reaction Ru(Me-amd)2(CO)2* → Ru(Me-amd)2(CO)* + CO* on Ru(0001) precovered with 5.0 CH3 per nm², 1.59 nm² cell, Me-amd: N,N'-dimethylacetamidinate by harmonic transition-state theory on rev-vdW-DF2 (remark: this method missed its lab check on clean surfaces' barriers; any barrier to entering the layer is left out; may be too fast, as any rise to the separated fragments isn't counted) -> log10(reaction probability per collision from the gas) at 300 °C, site blocking by the layer ignored 0.0
conversion of one adsorbed Si2H6 to 2 adsorbed SiH3 species on the molybdenum (110) surface precovered by (CH3)3CN at an areal density of 1.7 per nm², slab area 1.75 × 10⁻¹⁴ cm² per cell by harmonic transition-state theory on r2SCAN+rVV10//rev-vdW-DF2 (remark: the same calculation in rev-vdW-DF2 missed its lab check on clean surfaces' barriers; the path may rise further; only an estimate, as no saddle converged; further bonds break past the saddle) -> log10(reaction probability per collision from the gas) at 300 °C, site blocking by the layer ignored -5.2